alpha-quartz SiO2 in P3221, P on Si's site, charge 0, spin 1/2, about C2 symmetry by PBEsol on HSE06 geometries (remark: this charge is never the stable one) -> net spin on all the O atoms 0.48 electrons, net spin on all the P atoms 0.50 electrons, net spin on all the Si atoms 0.02 electrons